Calculated properties

At the r2SCAN+rVV10 level, Al dopant at the coincidence-site-lattice interface between Rh(111) and two stacked graphene sheets (one solute atom per 0.81 nm², matched at 13:16 surface cells, rotated by 13.9°, graphene strained by -1.6% and -1.6%) (remark: the same calculation in r2SCAN missed its lab check; an idealized interface, with no sites tried inside the graphene; the host has moments that may be an artifact) shows a Rice-Wang strengthening potency per solute atom for solute remaining on graphene after fracture (negative for an embrittler) of 5.05 eV and a change in the ideal work of separation per unit area, solute on the graphene side of the fracture of 1.00 J/m^2. At the RPBE level, Ti substituting for Sc at the coincidence interface of Al3Sc(111) with Ti-terminated TiN(111) (one solute atom per 0.87 nm², matched at 1:4 surface cells, rotated by 0°, TiN strained by -3.4% and -3.4%) (remark: the same calculation in r2SCAN missed its lab check; an idealized interface, with no sites tried inside the TiN; the conductor would break within itself first) shows a Rice-Wang strengthening energy per solute atom (positive = strengthening, negative = embrittling), solute remaining on the Al3Sc surface of 0.07 eV. At the PBEsol level, interfacial V in Mo(110)/bcc Ta(110) matched in a coincidence cell (one solute atom per 0.63 nm², matched at 9:8 surface cells, rotated by 19.5°, Ta strained by 1.1% and 1.1%) (remark: the same calculation in r2SCAN missed its lab check; an idealized interface, with no sites tried inside the Ta; an atom of the conductor has entered the other material) shows a Rice-Wang change in work of separation per solute atom, solute on the Mo fracture surface (negative if embrittling) of -0.05 eV. According to r²SCAN, Cu solute atom in the Σ9 (114)/[1-10] symmetric tilt GB of face-centred cubic Ir (one solute atom per 1.25 nm²) (remark: only its sign was checked against measurements; the parted cell's thin grains changed as it relaxed) has a Δ(2γ_int) per solute atom in the Rice-Wang model, solute in the as-cleaved position (negative = embrittling) of -0.31 eV and a change in ideal work of separation per area, solute remaining where cleavage leaves it of -0.04 J/m^2. According to PBEsol, Se at the Σ5 (210)[001] symmetric tilt grain boundary in bcc Mo (one solute atom per 0.89 nm²) (remark: only its sign in r2SCAN was checked against measurements) has a solute-induced change in the work of separation per solute atom in the Rice-Wang model, lowest-energy site on either fracture surface (negative = embrittling) of -2.75 eV. According to RPBE, Ti substitution for Si at the (111) TB in MnP-type NiSi (one solute atom per 1.14 nm²) (remark: not checked against measurements; the cut leaves faces that lie above the crystal's plain ones) has a Δ(2γ_int) per solute atom in the Rice-Wang model, solute in the as-cleaved position (negative = embrittling) of -0.23 eV. According to RPBE, Ga solute atom at the [0001]-tilt Σ7 (21-30) symmetric GB in hexagonal close-packed Ru (one solute atom per 0.61 nm²) (remark: only its sign in r2SCAN was checked against measurements; the host has moments that may be an artifact) has a solute-induced change in the work of separation per solute atom in the Rice-Wang model, lowest-energy site on either fracture surface (negative = embrittling) of -1.11 eV. At the PBEsol level, the Σ3 (111)[1-10] symmetric tilt CSL boundary in CsCl-type IrAl with Ir substituted by Si (one solute atom per 0.62 nm²) (remark: not checked against measurements; the fracture surfaces are metastable) shows a Δ(2γ_int) per solute atom in the Rice-Wang model, solute in the as-cleaved position (negative = embrittling) of -1.42 eV. According to RPBE, N at the Σ3 (110) twist grain boundary in bcc W (one solute atom per 0.85 nm²) (remark: only its sign in r2SCAN was checked against measurements) has a Δ(2γ_int) per solute atom in the Rice-Wang model, solute in the as-cleaved position (negative = embrittling) of -1.80 eV. According to r²SCAN, W at the coincidence interface of Cu(111) with N-terminated WC-type TaN(0001) (one solute atom per 0.66 nm², matched at 4:3 surface cells, rotated by 30°, TaN strained by -0.6% and -0.6%) (remark: this method missed its lab check; an idealized interface, with no sites tried inside the TaN; the two sides sheared, so it depends on the coverage; the fracture surfaces are metastable) has a Rice-Wang change in work of separation per solute atom, solute on the Cu fracture surface (negative if embrittling) of 2.34 eV and a solute-induced change in work of separation, with the solute on the Cu side after fracture of 0.56 J/m^2. According to RPBE, interstitial C at the coincidence interface of C54 TiSi2(001) with N-terminated wurtzite AlN(000-1) (one solute atom per 0.79 nm², matched at 4:9 surface cells, rotated by 0.1°, AlN strained by 2.5% and 1.9%, with a the shortest axis and c the longest) (remark: the same calculation in r2SCAN missed its lab check; an idealized interface, with no sites tried inside the AlN; the fracture surfaces are metastable; the conductor would break within itself first) has a Rice-Wang strengthening energy per solute atom (positive = strengthening, negative = embrittling), solute remaining on the TiSi2 surface of -0.17 eV. According to r²SCAN, Al at the coincidence interface of Ru(0001) with O-terminated α-quartz SiO2(0001) (one solute atom per 0.82 nm², matched at 13:4 surface cells, rotated by 13.9°, SiO2 strained by -0.9% and -0.9%) (remark: this method missed its lab check; an idealized interface, with no sites tried inside the SiO2; may depend strongly on the coverage; the fracture surfaces are metastable; the bare oxygen-rich face may have a lower form) has a Rice-Wang change in work of separation per solute atom, solute on the Ru fracture surface (negative if embrittling) of 1.97 eV and a solute-induced change in work of separation, with the solute on the Ru side after fracture of 0.38 J/m^2. At the PBEsol level, a Ti_Ni substitutional defect at the Σ5 (310)[001] symmetric tilt GB in NiSi2 (fluorite) (one solute atom per 0.92 nm²) (remark: not checked against measurements; may depend strongly on the coverage; the fracture surfaces are metastable; the cut leaves faces that lie above the crystal's plain ones) shows a solute-induced change in the work of separation per solute atom in the Rice-Wang model, lowest-energy site on either fracture surface (negative = embrittling) of -0.14 eV. According to RPBE, sulfur impurity at the CSL Σ5 (210)[001] symmetric tilt boundary in fcc gold (one solute atom per 0.76 nm²) (remark: only its sign in r2SCAN was checked against measurements) has a solute-induced change in the work of separation per solute atom in the Rice-Wang model, lowest-energy site on either fracture surface (negative = embrittling) of -1.31 eV. At the PBEsol level, O segregant at the coincidence interface between Mo(110) and β-Si3N4(0001) (one solute atom per 1.05 nm², matched at 15:2 surface cells, rotated by 19.5°, Si3N4 strained by 3.6% and 1.5%) (remark: the same calculation in r2SCAN missed its lab check; an idealized interface, with no sites tried inside the Si3N4; a lower structure may exist; the fracture surfaces are metastable; the parted face has a broken bond, near which the guest sits; includes a transfer of charge that parted faces wouldn't have) shows a Rice-Wang strengthening energy per solute atom (positive = strengthening, negative = embrittling), solute remaining on the Si3N4 surface of 1.00 eV. According to RPBE, La at the coincidence interface of Mo(001) with TiN(001) (one solute atom per 0.79 nm², matched at 8:9 surface cells, rotated by 45°, TiN strained by -0.7% and -0.7%) (remark: the same calculation in r2SCAN missed its lab check; an idealized interface, with no sites tried inside the TiN) has a Rice-Wang strengthening energy per solute atom (positive = strengthening, negative = embrittling), solute remaining on the TiN surface of 1.44 eV. According to PBEsol, Mn at the Ir(111)/bcc Ta(110) coincidence interface (one solute atom per 0.77 nm², matched at 6:5 surface cells, rotated by 19.5°, Ta strained by 0.8% and -1.3%) (remark: the same calculation in r2SCAN missed its lab check; an idealized interface, with no sites tried inside the Ta; the conductor would break within itself first) has a Rice-Wang change in work of separation per solute atom, solute on the Ta fracture surface (negative if embrittling) of 1.42 eV. At the PBEsol level, magnesium impurity at the CSL Σ5 (310)[001] symmetric tilt boundary in fcc rhodium (one solute atom per 0.91 nm²) (remark: only its sign in r2SCAN was checked against measurements) shows a Δ(2γ_int) per solute atom in the Rice-Wang model, solute in the as-cleaved position (negative = embrittling) of -0.27 eV. At the r²SCAN level, Ni impurity at the fcc-Cu Σ13(431)[-111] STGB (one solute atom per 0.98 nm²) (remark: only its sign was checked against measurements) shows a solute-induced change in the work of separation per solute atom in the Rice-Wang model, lowest-energy site on either fracture surface (negative = embrittling) of -0.01 eV and a W_sep(segregated) − W_sep(clean), solute at the lowest-energy site on either fracture surface of 0.00 J/m^2. At the r²SCAN level, interfacial C at coincident Rh(111)/TiN(001) (one solute atom per 1.00 nm², matched at 16:11 surface cells, rotated by 4.3°, TiN strained by 2.4% and -0.8%) (remark: this method missed its lab check; an idealized interface, with no sites tried inside the TiN; the host has moments that may be an artifact) shows a Rice-Wang change in work of separation per solute atom, solute on the Rh fracture surface (negative if embrittling) of -0.12 eV and a solute-induced change in work of separation, with the solute on the Rh side after fracture of -0.02 J/m^2. At the RPBE level, Ti impurity at the fcc-Al Σ13(510)[001] STGB (one solute atom per 1.22 nm²) (remark: only its sign in r2SCAN was checked against measurements; may depend on the cell's size) shows a solute-induced change in the work of separation per solute atom in the Rice-Wang model, lowest-energy site on either fracture surface (negative = embrittling) of 0.31 eV. At the PBEsol level, Ag substituting for Al at the Σ5 (310)[001] symmetric tilt grain boundary in CsCl-type RhAl (one solute atom per 0.84 nm²) (remark: not checked against measurements) shows a solute-induced change in the work of separation per solute atom in the Rice-Wang model, lowest-energy site on either fracture surface (negative = embrittling) of -0.21 eV. According to RPBE, F at the coincidence interface of Cu(111) with C-terminated 3C-SiC(-1-1-1) (one solute atom per 0.72 nm², matched at 13:9 surface cells, rotated by 13.9°, SiC strained by -1.4% and -1.4%) (remark: the same calculation in r2SCAN missed its lab check; an idealized interface, with no sites tried inside the SiC) has a Rice-Wang change in work of separation per solute atom, solute on the Cu fracture surface (negative if embrittling) of -1.69 eV. According to r²SCAN, the P_Ru substitutional defect at the RuAl(110)/Ti(0001) coincidence-lattice interface (one solute atom per 1.26 nm², matched at 10:18 surface cells, rotated by 5.3°, Ti strained by -2.2% and -4.2%) (remark: this method missed its lab check; an idealized interface, with no sites tried inside the Ti; the conductor would break within itself first) has a Rice-Wang strengthening energy per solute atom (positive = strengthening, negative = embrittling), solute remaining on the RuAl surface of -1.67 eV and a W_sep(segregated) − W_sep(clean) per unit area, solute on the RuAl fracture surface of -0.21 J/m^2.